[DFT-PBEsol] Zn4Se3S (P-43m): average volume per atom = 22.2 Å³ per atom